Computed values

Task: estimate the DLPNO-CCSD(T)/CBS//B3LYP-D4 plus ωB97M-V/SMD solvation result for the aqueous cleavage of the Si-O bond of Si(CH2Cl)(OH)2-OSiH3 (a cluster model of a low-k film or a silane's monolayer) by HF (plus 3 explicit H2O, etchant conc. 1 M, proceeding associatively) (remark: this method missed its lab check; the change with temperature is unreliable).
Answer: lg(k/s⁻¹) per bond from Eyring theory at 80 °C and c(etchant) = 1 mol/L 1.5

Q: What does transition-state theory on rev-vdW-DF2//r²SCAN+rVV10 give for the reaction CH3* + H* → CH4(g) (recombinative desorption) at the two atoms of the upper terrace's last dimer (Si-CH3 and Ge-H) on otherwise H-passivated Si(001)-2×1 surface with rebonded SB steps (cell cross-section 4.73 nm² parallel to the surface) (remark: r2SCAN+rVV10 missed its lab check on barriers)?
A: The log10 k (k in s⁻¹) at 400 °C is -3.3, the log10 k (k in s⁻¹) at 600 °C is 0.5, the log10 k (k in s⁻¹) at 800 °C is 3.0 and the log10 k (k in s⁻¹) at 1000 °C is 4.7.

Task: estimate the r²SCAN on r²SCAN+rVV10 geometries result for the reaction Si-CH3 + NH3 → Si-NH2 + CH4 of one molecule with one Si-CH3 bond in organosilicate glass (SiCOH) with one methyl group to each Si (modelled as Si22C22O33H66) (at the bond with the lowest transition state found) (remark: barely checked against measurements; the glass is a bond-switching model; probably about 0.2 eV too low, to judge by coupled cluster on molecules; the molecule may have easier ways to react).
Answer: activation energy E_a from the lowest-energy pre-reaction state at the bond 1.97 eV

Q: What does r²SCAN give for Pd4Nb5P4 [#87] (r2SCAN-optimized geometry)?
A: The average Fermi velocity is 3.29 ×10⁵ m/s.

Q: What does rev-vdW-DF2 give for F2 adsorbed on Ru(0001), with a full layer of H in fcc hollows (coverage 0.99 per nm², reacted: split into HF (with H from the surface, unbound) and F (on Ru), 1 F-F bond opened) (remark: not checked against measurements)?
A: The reactive adsorption energy E_ads vs. gas-phase adsorbate (more negative = stronger binding) is -5.28 eV.

Q: What does HSEsol give for the Mg_Sn defect in rutile tin dioxide (lowest-energy structure taken separately for each charge) (remark: not checked against measurements)?
A: The (-1/-2) double acceptor level above the valence band is 1.13 eV, the pressure coefficient of ε(-1/-2) − E_V is 0 meV/GPa and the linear pressure coefficient of E_CBM − ε(-1/-2) is 53 meV/GPa.

Q: What does RPBE//rev-vdW-DF2 give for CoI2 on the mixed aluminum/cobalt-terminated CoAl (110) surface (remark: the same calculation in rev-vdW-DF2 missed its lab check)?
A: The ΔE_ads (negative for stable adsorption) is -2.59 eV and the formation energy E_f with respect to solid cobalt and gaseous HI and H2 is -2.10 eV.

Q: What does ωB97M-V//ωB97X-D3(BJ) give for the gas-phase dissociation RuI(CO)2⁺ → Ru(CO)2 + I⁺ (remark: not checked against measurements; includes a large, rough spin-orbit shift)?
A: The ΔE_diss(0 K) is 4.79 eV.